DFT results

Q: What does AM05 give for Cd6SnO8 (Fm-3m)?
A: The average volume per atom is 14 Å^3/atom.

Q: What does SevenNet-0 (machine-learned potential) give for Ir2Ni8Zn intermetallic (C2/m, #12)?
A: The average volume per atom is 12 Å^3/atom.

Q: What does MACE-MPA-0 (machine-learned potential) give for BaMg2AgGa (I4mm)?
A: The average volume per atom is 27 Å^3/atom.

Task: estimate the DFT-r2SCAN result for SrTeF6 (C2/m, #12).
Answer: average volume per atom 23 Å^3/atom

Task: estimate the DFT-r2SCAN result for NbV5IrAu (Pmm2).
Answer: average volume per atom 14 Å^3/atom

Q: What does DFT-PBEsol give for MgZnAgF5 (magnesium zinc silver fluoride) (Cmc21, #36)?
A: The average volume per atom is 13 Å^3/atom.

Task: estimate the DFT-r2SCAN result for Cu2Ca2SrBaN2 (Amm2, #38).
Answer: average volume per atom 22 Å^3/atom

Q: What does DFT-HSE06 give for LiAl2Pt3Pd6 intermetallic (C2/m, #12)?
A: The average volume per atom is 14 Å^3/atom.